At the r2SCAN+rVV10 with HSE06 band edges level, Te on Br's site in CsNb4Br11 in Pmma (site 4j at 0.09 0.5 0.22, in the growth that favours it most) shows a formation energy with the Fermi level at midgap of 0.13 eV.

According to HSE06, interstitial C in B-Ta2O5 in C2/c has a (1-/2-) level relative to the valence band maximum of 4.01 eV and a (1-/2-) level's depth below the conduction band minimum of 0.70 eV.

According to r2SCAN with HSE06 band edges, N vacancy in YWN3 in C2/c (site 8f at 0.13 0.24 0.15, in the growth that favours it most) (remark: further charges may be stable) has a formation energy with the Fermi level at midgap of 1.32 eV.

At the r²SCAN level, a chemically disordered alloy of Cd0.25Mg0.75SiAs2 in I-42d shows an enthalpy of formation of -0.37 eV atom⁻¹.